DFT results

diffusive transport of magnesium along the Σ5[001](210) symmetric tilt GB in molybdenum (bcc) by DFT-PBEsol (remark: the same calculation in r2SCAN missed its lab check) -> migration barrier of the Mg interstitial or interstitialcy (along [001]) 0.81 eV